Calculated properties

loss of one H atom from a ligand of adsorbed Ir(acac)2 yielding Ir(CH3C(O)CC(CH3)O)(acac)* and H* on Ir(211), acac: acetylacetonate by rev-vdW-DF2 (remark: this method missed its lab check) -> activation energy from the adsorbed reactant 0.77 eV